crystal  space group  case  theory  result  expt.
HfZr4TiN6  P4mm, no. 99  -  DFT (PBEsol)  density of electronic states g(E) within roughly 0.4 eV on either side of the Fermi level 0.349 states/eV per atom; polycrystalline shear modulus in the Voigt-Reuss-Hill approximation 166.9 GPa; polycrystalline Young's modulus (Hill) 415.6 GPa; elastic constant C11 487.2 GPa; elastic constant C12 231.7 GPa; elastic constant C13 106.7 GPa  -
ordered Mg0.5Cd0.5Se  R3m, no. 160  -3.6% [0001] uniaxial strain, lateral dimensions fixed  DFT (PBEsol)  E(ε) − E(0) 8.707 meV atom⁻¹; tension-positive uniaxial stress -2.794 GPa  -
NbV3C4  Pm-3m, no. 221  -  DFT (PBEsol)  average volume per atom 9.4 Å³ per atom  -
RbK2Ag3Sb2  R-3m  -  r²SCAN+D3(BJ)  enthalpy of formation -0.42 eV atom⁻¹  -
AuCuF6  R-3, no. 148  -  PET-MAD-S 1.6 (machine-learned potential)  bulk modulus B0 26 GPa  -
RbSnInCl6  P312, no. 149  -  vdW-DF-cx  average volume per atom 32.8 Å³ per atom  -
stannite Cu2HgSnSe4  -  uniaxially strained by +1.5% along [110]  hybrid DFT (HSE06)  calculated VBM–CBM gap 0.28 eV  unstrained Cu2HgSnSe4 (stannite, I-42m): band gap 0.17 eV (300 K, direct)
GeSb2Se2Te2  R-3m  +2% biaxial strain in the (10-10) plane, other dimensions held  hybrid DFT (HSE06)  density of electronic states g(E) within roughly 0.2 eV on either side of the Fermi level 0.025 states/eV per atom; E(ε) − E(0) 6.603 meV atom⁻¹; mean in-plane stress σ∥ (positive = tensile) 1.948 GPa  -
rock-salt MgSe  -  sheared by +1.8% between the [110] and [001] axes  PET-OMAD-S (machine-learned potential)  E(ε) − E(0) 0.823 meV atom⁻¹; shear component of the stress tensor 0.720 GPa  -
MgBeHg2Te4  I-42m, no. 121  -  PET-OMat-S (machine-learned potential)  elastic constant C44 24.09 GPa; ν (Hill average) 0.308; longitudinal acoustic velocity (polycrystalline average) 3.174 km s⁻¹; polycrystalline shear wave velocity 1.670 km s⁻¹; θD^el 174.9 K  -
Ac2O2Se  P-3m1  -  HSE12s  calculated VBM–CBM gap 3.36 eV  -
TiRhNi2  I4/mmm, no. 139  -  MACE-MPA-0 (machine-learned potential)  elastic constant C44 124.4 GPa; ν (Hill average) 0.310; longitudinal acoustic velocity (polycrystalline average) 6.129 km s⁻¹; polycrystalline shear wave velocity 3.217 km s⁻¹; θD^el 457.3 K  -